r2SCAN+SOC predicts that a (010)-oriented surface of Mo6TaTi2 in C2/m (6.6 Å film) (remark: doubtful: it includes the strain energy of another functional's geometry) has a surface energy of 3.0 J/m2. DFT-PBEsol predicts that the (100) surface of LiGdO2 in Pnma (11.3 Å film) has a surface energy of 1.2 J/m2. r2SCAN+SOC gives a (10-10)-oriented surface of Al6Au3Sr2 in P-62m (6.9 Å film) (remark: doubtful: it includes the strain energy of another functional's geometry) a surface energy of 1.0 J/m2. DFT-PBEsol predicts that a (10-10)-oriented surface of Au6SrSi in R-3m (3.9 Å film) has a surface energy of 0.8 J/m2. DFT-HSE06 predicts that a (100)-oriented surface of Ti2PbO5 in Pmmn (9.3 Å film) has a surface energy of 0.7 J/m2. vdW-DF3-opt2 predicts that the (110) surface of BaSnBi2 in Cmcm (9.0 Å film) (remark: doubtful: it includes the strain energy of another functional's geometry) has a surface energy of 0.6 J/m2. DFT-HSE06 gives the (10-10) surface of CaAuSb in P63mc (12.1 Å film) (remark: doubtful: it includes the strain energy of another functional's geometry) a surface energy of 0.8 J/m2. MACE-MPA-0 (machine-learned potential) predicts that a (100)-oriented surface of Al8Mo2W in C2/m (9.0 Å film) has a surface energy of 2.2 J/m2. DFT (LDA) predicts that a (100)-oriented surface of CoLaBN in P4/nmm (12.9 Å film) (remark: doubtful: it includes the strain energy of another functional's geometry) has a surface energy of 2.1 J/m2. r2SCAN+SOC predicts that a (010)-oriented surface of Pt2MgSi2 in C2/m (3.4 Å film) (remark: doubtful: it includes the strain energy of another functional's geometry) has a surface energy of 2.0 J/m2. DFT-PBEsol gives a (110)-oriented surface of Pt4CoFe5 in Pmmm (8.6 Å film) a surface energy of 2.1 J/m2. DFT-HSE06 gives the (100) surface of Ti2TaW2Mo4 in C2/m (19.1 Å film) (remark: doubtful: it includes the strain energy of another functional's geometry) a surface energy of 3.3 J/m2. r2SCAN+SOC gives the (100) surface of Ag2Zn3Ga2 in C2/m (4.3 Å film) (remark: doubtful: it includes the strain energy of another functional's geometry) a surface energy of 0.9 J/m2. optB88-vdW gives the (110) surface of Sr3Al2Ge4 in C2/m (15.8 Å film) (remark: doubtful: it includes the strain energy of another functional's geometry) a surface energy of 0.8 J/m2. DFT-PBEsol predicts that a (010)-oriented surface of RuTi2 in Cmcm (6.6 Å film) has a surface energy of 2.6 J/m2. optB88-vdW predicts that the (010) surface of NbPtAu in Cmcm (14.9 Å film) (remark: doubtful: it includes the strain energy of another functional's geometry) has a surface energy of 2.7 J/m2. DFT (LDA) predicts that a (001)-oriented surface of ZnTi2O in Cmcm (6.2 Å film) (remark: doubtful: it includes the strain energy of another functional's geometry) has a surface energy of 1.8 J/m2. r2SCAN+SOC predicts that a (010)-oriented surface of ZnRh2Y2 in C2/c (5.3 Å film) (remark: doubtful: it includes the strain energy of another functional's geometry) has a surface energy of 1.4 J/m2. DFT-PBEsol gives a (11-20)-oriented surface of Zr2HfS6 in P-3m1 (4.7 Å film) a surface energy of 0.1 J/m2. DFT-PBEsol gives a (11-20)-oriented surface of PdTi2N in R-3m (4.4 Å film) a surface energy of 2.3 J/m2. PET-OMAD-S (machine-learned potential) gives a (110)-oriented surface of AuRuTa in I4mm (4.7 Å film) a surface energy of 1.8 J/m2. MACE-MPA-0 (machine-learned potential) gives a (11-20)-oriented surface of AlPtMn in P6_3/mmc (4.3 Å film) a surface energy of 1.5 J/m2. DFT (LDA) gives a (11-20)-oriented surface of HgK2Cs2Sb2 in R-3m (12.2 Å film) (remark: doubtful: it includes the strain energy of another functional's geometry) a surface energy of 0.3 J/m2. DFT-PBEsol predicts that a (100)-oriented surface of AuKBr3 in C2/m (21.5 Å film) has a surface energy of 0.1 J/m2.